Calculated properties

At the DFT-r2SCAN level, Cu$_3$AsSe$_4$ in I$\bar{4}$2m (under uniaxial strain of +0.8% in the [001] direction) shows a volume of 21 Å^3/atom.

According to TM, MgSn5 in P-62m has a volume of 25 Å^3/atom.

At the TM level, HfPdZn$_2$ in F$\bar{4}$3m shows a volume of 15 Å^3/atom.

According to WC, BaAgSn in P$\bar{6}$m2 has a volume of 30 Å^3/atom.

According to PET-OMAD-S (machine-learned potential), MgHf$_2$C in R$\bar{3}$m has a volume of 18 Å^3/atom.

At the optB86b-vdW level, L12 PtPd$_3$ shows a volume of 15 Å^3/atom.

According to DFT-r2SCAN, CoAu5 in Cmmm (remark: not the ground state) has a volume of 17 Å^3/atom.

At the r2SCAN+rVV10 level, OsTlOCl$_4$ in C2/m (biaxially strained by +3% in the (100) plane) shows a volume of 22 Å^3/atom.

According to DFT-PBEsol, MgCd$_2$HgSeTe$_3$ in Cm has a volume of 32 Å^3/atom.

According to DFT-r2SCAN, Co$_4$FeRu$_3$ in Im$\bar{3}$m has a volume of 13 Å^3/atom.

According to MACE-MPA-0 (machine-learned potential), HfZn$_3$ in P6$_3$/mmc has a volume of 16 Å^3/atom.

At the BEEF-vdW level, IrAg$_7$ in Fm$\bar{3}$m shows a volume of 18 Å^3/atom.